First-principles data

PBE+D3(BJ) gives Re4S4Se3Te in P3m1 a theoretical density of 9.157 g cm⁻³, a mean NN distance of 2.474 Å, an a of 3.239 Å, a lattice constant c of 24.70 Å and an average nearest-neighbor distance at the 6-coordinate Re site of 2.487 Å. DFT-PBE predicts that SrCaPbFeO6 in F-43m has a theoretical density of 6.068 g cm⁻³, a mean NN distance of 2.115 Å, an a of 8.107 Å and an average nearest-neighbor distance at the 6-coordinate Pb site of 2.160 Å. DFT-r2SCAN predicts that HfPbN2 in P4/nmm has a theoretical density of 10.69 g cm⁻³, a mean NN distance of 2.119 Å, an a of 4.020 Å, a lattice constant c of 7.952 Å and an average nearest-neighbor distance at the 5-coordinate Hf site of 2.126 Å. DFT-PBE predicts that ZrWN2 in R-3m has a theoretical density of 11.36 g cm⁻³, a mean NN distance of 2.215 Å, an a of 3.182 Å, a lattice constant c of 15.15 Å and an average nearest-neighbor distance at the 6-coordinate W site of 2.200 Å. DFT-PBEsol gives AlLaO3 in Imma a theoretical density of 6.583 g cm⁻³, a mean NN distance of 2.010 Å, an a of 5.339 Å, a length of lattice vector b of 7.539 Å, a lattice constant c of 5.362 Å and a minimum nearest-neighbour distance for Al of 1.899 Å. Measurements on AlLaO3 (pseudocubic perovskite, R-3c) find a density of 6.51 g/cm³ (single crystal, 298 K). DFT-r2SCAN gives CaF2 in Fm-3m (uniaxial [110] strain of +1.5%) a theoretical density of 3.182 g cm⁻³, a mean NN distance of 2.353 Å, a shortest Ca–neighbor distance in the first coordination shell of 2.353 Å, a distance from Ca to its farthest first-shell neighbor of 2.377 Å and an average strain perpendicular to the loading direction of -0.446 %. When unstrained CaF2 (CaF2 type, Fm-3m) is measured, the density is 3.18 g/cm³. DFT-PBE gives Ta2Cu2O7 in C2 a theoretical density of 4.897 g cm⁻³, a mean NN distance of 1.864 Å, an a of 9.445 Å, a length of lattice vector b of 8.470 Å, a lattice constant c of 5.988 Å and a ∠(a, c) of the conventional cell of 121.7 °. r²SCAN+D3(BJ) predicts that SnSeTe in P63mc has a theoretical density of 6.494 g cm⁻³, a mean NN distance of 2.913 Å, an a of 3.992 Å, a lattice constant c of 12.05 Å and an average nearest-neighbor distance at the 6-coordinate Sn site of 2.935 Å. DFT-PBE gives AgLiCl3 in R3c a theoretical density of 3.380 g cm⁻³, a mean NN distance of 2.569 Å, an a of 6.483 Å, a lattice constant c of 17.91 Å and a Cl-site bond distance averaged over the first neighbor shell of 2.565 Å. PBE+D3(BJ) predicts that Na2K2OBr2 in I4/mmm has a theoretical density of 2.576 g cm⁻³, a mean NN distance of 2.484 Å, an a of 5.177 Å, a lattice constant c of 14.43 Å and an average nearest-neighbor distance at the 2-coordinate K site of 2.588 Å. DFT-r2SCAN predicts that antifluorite Na2Se has a theoretical density of 2.666 g cm⁻³, a mean NN distance of 2.935 Å, an a of 6.778 Å and an average nearest-neighbor distance at the 4-coordinate Na site of 2.935 Å. When Na2Se (Fm-3m) is measured, the density is 2.62 g/cm³ (298 K) and a = 6.81 Å (fluorite, X-ray diffraction). DFT-PBE predicts that AlGa3As4 in P3m1 has a theoretical density of 4.692 g cm⁻³, a mean NN distance of 2.485 Å, an a of 4.052 Å, a lattice constant c of 13.34 Å and an average nearest-neighbor distance at the 4-coordinate As site of 2.488 Å. DFT-PBEsol predicts that InTiLa2O6 in P4/mmm has a theoretical density of 6.859 g cm⁻³, a mean NN distance of 2.132 Å, an a of 4.033 Å, a lattice constant c of 7.985 Å and an average nearest-neighbor distance at the 6-coordinate In site of 2.047 Å. DFT-PBEsol gives Ga2BAsSb2 in Imm2 a theoretical density of 5.702 g cm⁻³, a mean NN distance of 2.326 Å, an a of 3.958 Å, a length of lattice vector b of 12.06 Å, a lattice constant c of 5.721 Å and an average nearest-neighbor distance at the 4-coordinate B site of 2.265 Å. DFT-PBE predicts that YAl7N8 in P3m1 has a theoretical density of 3.531 g cm⁻³, a mean NN distance of 1.926 Å, an a of 3.194 Å, a lattice constant c of 20.74 Å and an average nearest-neighbor distance at the 4-coordinate Y site of 2.174 Å. DFT-PBE predicts that Pd2FeMn in P4/mmm (remark: not the ground state) has a theoretical density of 9.297 g cm⁻³, a mean NN distance of 2.702 Å, an a of 3.972 Å, a lattice constant c of 3.664 Å and an average nearest-neighbor distance at the 12-coordinate Pd site of 2.737 Å.